Q: What does r2SCAN give for tetragonal intermetallic Ti4RhPd3 (P4/mmm)?
A: The largest on-site spin moment (sphere-integrated) is 0.66 μ_B.

Task: estimate the r2SCAN result for La2FeCuN (P4/mmm).
Answer: modulus of rigidity (G) 40.9 GPa, tensile modulus 106 GPa, ν 0.30, calculated density 6.77 g/cm3, bulk modulus 87.1 GPa and elastic anisotropy (universal index) 1.3

Task: estimate the r2SCAN+rVV10 result for orthorhombic Tl3AtBr2 (Immm).
Answer: ⟨V_Bader⟩(Tl) 33.5 Å³, ⟨V_Bader⟩(At) 52.1 Å³ and ⟨V_Bader⟩(Br) 39.7 Å³

Q: What does r2SCAN give for triclinic NaCa6TiSi4O16(O2) (P-1)?
A: The ⟨V_Bader⟩(Na) is 8.0 Å³, the ⟨V_Bader⟩(Ca) is 12.2 Å³, the ⟨V_Bader⟩(Ti) is 6.8 Å³, the ⟨V_Bader⟩(Si) is 2.9 Å³ and the ⟨V_Bader⟩(O) is 16.4 Å³.

Q: What does r2SCAN+U give for tetragonal Ba2FeReO6 (barium iron rhenium oxide) (I4/mmm)?
A: The reflectivity for light of wavelength 450 nm is 17 %, the reflectivity for light of wavelength 550 nm is 16 %, the reflectivity for light of wavelength 633 nm is 11 % and the reflectivity for light of wavelength 650 nm is 10 %.

Q: What does r2SCAN give for orthorhombic intermetallic CaPtZn2 (Cmcm)?
A: The N(E_F) is 0.50 per eV per atom.

Q: What does r2SCAN give for V2Fe4GeSi (P4/mmm)?
A: The electric field gradient V_zz at Si is -0.07 ×10²¹ V/m² and the η of the EFG at Si is 0.06.

Task: estimate the r2SCAN result for triclinic PtAuF6 (platinum gold fluoride) (P-1).
Answer: electron effective mass at 12° from [111] 8.6 m_e, conduction-band effective mass 17° off the ac-plane normal 13 m_e and electron effective mass at 11° from [11−1] 32 m_e

Q: What does r2SCAN give for tetragonal intermetallic LaY2In9 (P4/mmm)?
A: The ⟨V_Bader⟩(La) is 23.4 Å³, the ⟨V_Bader⟩(Y) is 17.5 Å³ and the ⟨V_Bader⟩(In) is 27.4 Å³.

Task: estimate the r2SCAN+rVV10 result for monoclinic NbNi2S3 (niobium nickel sulfide) (P21/m).
Answer: incompressibility 49 GPa

Q: What does r2SCAN give for La2MgIn8 (P4/mmm)?
A: The real relative permittivity (n² − k²) at 633 nm is -18 and the imaginary part of the relative permittivity at 633 nm is 20.

Task: estimate the r2SCAN result for monoclinic intermetallic Ba2CuGa2 (C2/m).
Answer: electric field gradient V_zz at Cu -1.13 ×10²¹ V/m², η of the EFG at Cu 0.37, unsigned quadrupole coupling constant (QCC) of Cu 6.02 MHz and highest ν_NQR(Cu) 3.08 MHz

Task: estimate the r2SCAN result for MgAg8Sn2 (C2/m).
Answer: lightness in the CIE L*a*b* color space 90, CIELAB a* -1, color parameter b* 1 and C* value in CIELAB color space 1

Task: estimate the r2SCAN+U+rVV10 result for monoclinic KTl2WCl8 (potassium thallium tungsten chloride) (P2/m).
Answer: electric field gradient V_zz at W 12.6 ×10²¹ V/m² and η of the EFG at W 0.07

Task: estimate the r2SCAN result for orthorhombic intermetallic TiAu3 (Pmmn).
Answer: volume per atom 16.9 A^3/atom

Q: What does r2SCAN give for tetragonal Mn2CoInN (manganese cobalt indium nitride) (P4/mmm)?
A: The ⟨q_Bader⟩(Mn) is 0.77 e, the ⟨q_Bader⟩(Co) is 0.24 e, the ⟨q_Bader⟩(In) is -0.23 e and the ⟨q_Bader⟩(N) is -1.55 e.

Q: What does HSE06 give for tetragonal RbLiSe (rubidium lithium selenide) (P4/nmm)?
A: The calculated bandgap is 3.38 eV.

Q: What does r2SCAN give for Ca2Zn3 (Cmcm)?
A: The modulus of rigidity (G) is 17.0 GPa, the tensile modulus is 44.5 GPa, the ν is 0.31, the calculated density is 3.92 g/cm3, the bulk modulus is 36.9 GPa and the elastic anisotropy (universal index) is 1.2.

Task: estimate the HSE06 result for orthorhombic GdPdH4 (gadolinium palladium hydride) (Cmcm).
Answer: calculated bandgap 0.00 eV

Task: estimate the r2SCAN+rVV10 result for monoclinic Ca2LaInTe4 (calcium lanthanum indium telluride) (P2/m).
Answer: volume per atom 33.9 A^3/atom

Q: What does r2SCAN give for SrPdO2 (Cmme)?
A: The hyperbolic bandwidth is 0.44 eV and the average imaginary part of the interband relative permittivity (800–2500 nm) is 8.3.

Task: estimate the r2SCAN result for trigonal intermetallic Sc3NiPd2 (P-3m1).
Answer: Sc 3d orbital occupancy per atom 1.8, scandium 3d band centre (filled states only, Fermi level at zero) -2.36 eV, Ni 3d orbital occupancy per atom 8.9, nickel 3d band centre (filled states only, Fermi level at zero) -1.92 eV, Pd 4d orbital occupancy per atom 9.3 and palladium 4d band centre (filled states only, Fermi level at zero) -3.84 eV

Task: estimate the r2SCAN+U+rVV10 result for CsNaV2Cl8 (R-3).
Answer: basal-plane hole effective mass 17 m_e and effective mass of holes in the c direction 11 m_e

Task: estimate the r2SCAN+rVV10 result for monoclinic ReH2Cl6 (C2/c).
Answer: Re 5d orbital occupancy per atom 5.0, mean energy of the filled rhenium 5d states measured from the valence band edge -3.21 eV, H 1s orbital occupancy per atom 0.4, mean energy of the filled hydrogen 1s states measured from the valence band edge -5.91 eV, Cl 3p orbital occupancy per atom 5.3 and mean energy of the filled chlorine 3p states measured from the valence band edge -3.12 eV